Simulation summary

PdNiSi2 [Pmn21] was studied in DFT-PBEsol, where its theoretical band gap equals 0.00 eV.
CoPtPdNi [Pmmm] was studied in DFT-PBE, where its volume equals 13.4 Å³ per atom.
A 2D sheet of InS (two stacked monolayers, same orientation, sulfur over hollow sites) was studied in PBE+D3(BJ), where its ionization potential equals 6.10 eV.
Within DFT-PBE, cubic V₃Si (remark: doubtful) is found to have a density of states within about 0.4 eV of the Fermi level of 1.155 states/eV per atom.
Within DFT-PBEsol, TiTaNbC₃ [P3m1] is found to have a volume of 10.6 Å³ per atom.
Within Stillinger-Weber (force field), ordered ZnSe₀.₅S₀.₅ [P3m1] ((4,4) superlattice) is found to have a volume of 21.3 Å³ per atom.
Within PET-MAD-S 1.6 (machine-learned potential), In2GaAlSb4 [P-4m2] is found to have a volume of 32.0 Å³ per atom.
Within DFT (LDA), a 2D sheet of HfS₂ (bilayer, 0° twist, S atop Hf) is found to have a binding energy of the two layers of 0.148 J/m².
Within DFT (LDA), SrCo₂As₂ [I4/mmm] is found to have a theoretical band gap of 0.00 eV.
ordered Sn₀.₅Ge₀.₅S₀.₂₅Se₀.₇₅ [Pm] ((4,4) superlattice) was studied in DFT-HSE06 (remark: doubtful: the k-points may have missed a band edge, or a crossing of bands), where its theoretical band gap equals 1.05 eV.
Within PET-MAD-S 1.6 (machine-learned potential), BaSrTi2O6 [P4mm] (2 + 2 superlattice) is found to have a volume of 12.4 Å³ per atom.
Within DFT-PBE, TiVO₄ [Cmmm] ((1,1) superlattice) is found to have a net magnetic moment of 0.17 μB per atom.
YLuO₃ [P3m1] ((1,1) superlattice) was studied in mBJ, where its theoretical band gap equals 5.94 eV.
Within DFT (LDA), Hf2S2TeSe [Cm] (1 + 1 superlattice) is found to have a density of states within about 0.4 eV of the Fermi level of 0.146 states/eV per atom.
Within DFT-r2SCAN, Co₂NiPdSi₃Ge [Pm] ((1,1) superlattice) (remark: doubtful: it includes the strain energy of another functional's geometry) is found to have a formation energy of -0.37 eV per atom.
LiGaSe₂ [P3̄m1] was studied in DFT-PBEsol, where its mean electron effective mass equals 0.30 electron masses.
A sheet of HfSSe (two layers, parallel, S over S) was studied in rSCAN (remark: doubtful), where its ionization potential equals 6.10 eV.
Within PBE+D3(BJ), ZnO [P4/nmm] is found to have a formation energy of -1.02 eV per atom. Experimentally, ZnO (hexagonal, P63mc) has a formation enthalpy of -348 kJ/mol, or -1.8 eV/atom (293 K).
A 2D sheet of TiSSe (bilayer, 0° twist, Se atop Ti) was studied in PBE+D3(BJ), where its density of states within about 0.2 eV of the Fermi level equals 0.248 states/eV per atom and its binding energy of the two layers equals 0.440 J/m².
ordered Mg₂Si₀.₅Ge₀.₅ [P4/nmm] ((2,2) superlattice) was studied in DFT-PBE (remark: doubtful: it includes the strain energy of another functional's geometry), where its formation energy equals -0.21 eV per atom.
Within DFT (LDA), HgZnSe2 [R3m] is found to have a volume of 24.6 Å³ per atom.
Within DFT-r2SCAN, ordered Cd₀.₅Hg₀.₅S [Pca2₁] ((2,2) superlattice) is found to have a hole mass (harmonic mean over directions) of 0.239 m_e.
NbWMo₂C₂Si₂ [P3m1] ((2,2) superlattice) was studied in PET-OMat-S (machine-learned potential), where its volume equals 12.9 Å³ per atom.
Within EAM (force field), CoPt₂Ni₂ [R3m] is found to have a volume of 12.4 Å³ per atom.
Within WC, CuRuRhNiAl₄ [Pmm2] ((1,1) superlattice) is found to have a density of states within about 0.4 eV of the Fermi level of 0.429 states/eV per atom.
CuNi2Ge2 [Pmma] was studied in DFT-r2SCAN, where its density of states within about 0.4 eV of the Fermi level equals 0.422 states/eV per atom.
PdRuCo₈ [P2/c] ((2,2) superlattice) was studied in DFT-r2SCAN (remark: doubtful: it includes the strain energy of another functional's geometry), where its formation energy equals 0.09 eV per atom.
A 2D sheet of GeSb₂Te₄ (two monolayers in the same orientation, tellurium above tellurium) was studied in rev-vdW-DF2, where its lattice constant a equals 4.237 Å, its mean distance to the nearest neighbour equals 2.980 Å, its height between the outermost atoms equals 26.16 Å and its spacing of the two layers' centres equals 15.03 Å.
AgPb [P4/mmm] (1 + 1 superlattice) was studied in DFT (LDA), where its volume equals 22.0 Å³ per atom.
NbSSe [P6̄m2] was studied in PBE+D3(BJ), where its volume equals 19.3 Å³ per atom.
Within DFT-PBEsol, NiRuGeSi [P1] ((2,2) superlattice) (remark: doubtful: it includes the strain energy of another functional's geometry) is found to have a formation energy of -0.47 eV per atom.
CuAu-ordered In₀.₅Ga₀.₅Sb ((1,1) superlattice) was studied in AM05 (remark: doubtful), where its elastic Debye temperature equals 213.5 K.